First-principles data

With HSE06+rVV10 on r2SCAN+rVV10 geometries, we obtain for one Cd atom on suspended single-layer 1H-WSe2 with a vacancy cluster of one W plus its six nearest-neighbour Se atoms (as-landed position, N_sheet = 74 with PBC) an absolute HOMO level on the vacuum scale, atom side of -5.50 eV and a LUMO energy relative to the vacuum level on the atom's side of -5.07 eV.
Calculations on one Cs atom on free-standing monolayer 1H-MoTe2 with one Te vacancy in the upper face (where it lands from above, in a periodic sheet of 62 atoms) with r2SCAN+rVV10 yield an absolute HOMO level on the vacuum scale, atom side of -4.06 eV and a LUMO energy relative to the vacuum level on the atom's side of -3.38 eV.
With r2SCAN+rVV10, we obtain for one Sc atom on a perfect, vacancy-free 1T-HfSe2 ML sheet (freestanding) (as-landed position, N_sheet = 48 with PBC) (remark: the spin state depends on the k-mesh) an absolute HOMO level on the vacuum scale, atom side of -4.45 eV and a LUMO energy relative to the vacuum level on the atom's side of -4.21 eV.
With r2SCAN+rVV10, we obtain for Ca adatom on a free-standing 1T-HfSe2 monolayer containing a single top-layer Se vacancy (adsorption from the upper side, 47 sheet atoms per supercell) (remark: the spin state depends on the k-mesh) an absolute HOMO level on the vacuum scale, atom side of -4.26 eV and a LUMO energy relative to the vacuum level on the atom's side of -4.16 eV.
Calculations on one Cs atom on suspended single-layer 1H-MoSe2 with a vacancy cluster of one Mo plus its six nearest-neighbour Se atoms (as-landed position, N_sheet = 74 with PBC) with HSE06+rVV10 on r2SCAN+rVV10 geometries yield an absolute HOMO level on the vacuum scale, atom side of -5.21 eV and a LUMO energy relative to the vacuum level on the atom's side of -4.50 eV.
Calculations on one Cs atom on free-standing monolayer 1T-PtS2 with two S vacancies, one in each face and as close as they can be (where it lands, in a periodic sheet of 46 atoms) with HSE06+rVV10 on r2SCAN+rVV10 geometries yield an absolute HOMO level on the vacuum scale, atom side of -4.96 eV and a LUMO energy relative to the vacuum level on the atom's side of -3.75 eV.
Calculations on single scandium adatom on suspended monolayer GaSe without defects (as-landed position, N_sheet = 64 with PBC) with HSE06+rVV10 on r2SCAN+rVV10 geometries yield an absolute HOMO level on the vacuum scale, atom side of -5.14 eV and a LUMO energy relative to the vacuum level on the atom's side of -4.03 eV.
Calculations on single Sr atom on suspended single-layer InSe with one V_Se in the top face (adsorption from the upper side, 63 sheet atoms per supercell) with HSE06+rVV10 on r2SCAN+rVV10 geometries yield an absolute HOMO level on the vacuum scale, atom side of -4.47 eV and a LUMO energy relative to the vacuum level on the atom's side of -3.29 eV.
Calculations on Sr adatom on a free-standing 1T-HfS2 monolayer containing a single top-layer S vacancy (adsorption from the upper side, 47 sheet atoms per supercell) with HSE06+rVV10 on r2SCAN+rVV10 geometries (remark: the spin state depends on the k-mesh) yield an absolute HOMO level on the vacuum scale, atom side of -4.08 eV and a LUMO energy relative to the vacuum level on the atom's side of -3.81 eV.